Computed values

At the PBE level, MnFePt6 (Fm-3m) (lattice parameters set to MnFeNi6 values) (remark: doubtful) shows a DOS within ~0.2 eV of E_F of 0.920 states/eV per atom and a largest atomic spin magnetic moment of 3.127 Bohr magnetons.

At the PBEsol level, ordered Si0.5Sn0.5 (Ama2) shows a DOS within ~0.2 eV of E_F of 0.104 states/eV per atom.

According to PBEsol, L21-TiNi2Al has a DOS within ~0.2 eV of E_F of 0.854 states/eV per atom, an average electron speed at the Fermi level of 3.072 10⁵ m/s, an arithmetic mean of the Voigt and Reuss shear moduli of 71.61 GPa, a Hill-averaged Young's modulus of 189.6 GPa, an elastic stiffness coefficient c11 of 233.4 GPa and an elastic stiffness coefficient c12 of 152.6 GPa. In experiments on TiNi2Al (phase not stated), the Young's modulus is 262.3 GPa (reaction phase in brazed joint, nanoindentation).

According to PBEsol, Au2ZnSnTe4 (I-42m) has a DOS within ~0.2 eV of E_F of 0.201 states/eV per atom.